RPBE ΔSCF on r²SCAN+rVV10 geometries predicts that a surface Mo atom (bonded to 10 Mo, and to I of the adsorbate; 0.1 Å above the adsorbate-free surface's top heavy atom; one of 3 alike) beside intact adsorbed EtI on adsorbate-free Mo (110) facet (areal coverage of 0.89 per square nanometer) (remark: its lab check passed, but had no case like this; at best metastable, as a reacted form is lower) has an EB(Mo 3d5/2) (EF = 0, calibrated to one experimental line) of 227.71 eV and a Mo 3d5/2 binding energy shift relative to the substrate peak of -0.19 eV.